DFT results

Calculations on cadmium substituting for silicon (Cd_Si) in 4H-SiC (space group P63mc) (4H, q = 0, S = 1, Si(h) site, approx. Cs symmetry) with DD-PBE0 on HSE06 geometries yield a spin population summed over all C atoms of 1.74 electrons, a spin population summed over all Cd atoms of 0.15 electrons and a spin population summed over all Si atoms of 0.11 electrons.